First-principles data

Q: What does r²SCAN give for the Ag(Si) defect in 3C-carborundum (net spin 2 μB at charge -1 and 1 μB at charge -2) (remark: the spin is unsure; one charge would lose its carrier to a band; such barriers missed their lab check, and real ones can be far lower)?
A: The classical capture barrier from the configuration-coordinate curves (electron capture at charge -1) is 0.07 eV.

Q: What does r²SCAN give for a Nb(Hf)-H(i) pair in monoclinic hafnium(IV) oxide in P2_1/c, monoclinic (net spin 0 μB at charge +2 and 1 μB at charge +1, in a metastable form at charge +1) (remark: the pair isn't bound at some charges; such barriers missed their lab check, and real ones can be far lower)?
A: The classical capture barrier from the configuration-coordinate curves (electron capture at charge +2) is 0.22 eV and the Marcus capture barrier (electron capture at charge +2) is 0.19 eV.

Q: What does HSE give for Sc on Ga's site next to interstitial N in wurtzite GaN in P63mc (net spin 1 μB at charge +2 and 2 μB at charge +1) (remark: the carrier changes its orbital on the way; from an extrapolated curve; such barriers missed their lab check, and real ones can be far lower)?
A: The classical capture barrier from the configuration-coordinate curves (hole capture at charge +1) is 0.13 eV.

Q: What does HISS give for the Tc(Si) defect in diamond cubic elemental silicon (net spin 1 μB at charge 0 and 0 μB at charge -1) (remark: from an extrapolated curve; such barriers missed their lab check, and real ones can be far lower)?
A: The classical capture barrier from the configuration-coordinate curves (hole capture at charge -1) is 2.02 eV.